Simulation summary

Task: estimate the GGA-PBEsol result for PdCuAsO (P4/nmm) (+1.5% biaxial strain in the (001) plane, other dimensions held).
Answer: DOS near EF (about ±0.2 eV) 0.536 states/eV per atom, strain energy 5.161 meV/atom and mean in-plane stress (negative in compression) 3.966 GPa

Task: estimate the TPSS result for MgZr3Ir2NiIn2 (Amm2).
Answer: DOS near EF (about ±0.2 eV) 0.636 states/eV per atom

Task: estimate the LDA (VWN) result for NiMg3 (Pm-3m).
Answer: DOS near EF (about ±0.2 eV) 0.425 states/eV per atom and average band velocity magnitude at EF 7.504 10⁵ m/s

Task: estimate the GGA-PBEsol result for PtPd7 (Cmmm).
Answer: DOS near EF (about ±0.2 eV) 2.094 states/eV per atom

Q: What does HSE12s+SOC give for ScHfAu4Si2 (Amm2) (-2.4% biaxial strain in the (001) plane)?
A: The DOS near EF (about ±0.2 eV) is 0.210 states/eV per atom.

Task: estimate the PBEsol+D3(BJ) result for Cd3In (Pm-3m).
Answer: DOS near EF (about ±0.2 eV) 0.349 states/eV per atom and average band velocity magnitude at EF 14.10 10⁵ m/s

Task: estimate the AM05 result for Ru2NiAgAl6 (Amm2).
Answer: DOS near EF (about ±0.2 eV) 0.150 states/eV per atom

Task: estimate the HISS result for Ti4MoGeSi2 (Imm2) (-2.4% biaxial strain in the (001) plane).
Answer: DOS near EF (about ±0.2 eV) 0.355 states/eV per atom, strain energy 11.29 meV/atom and mean in-plane stress (negative in compression) -5.638 GPa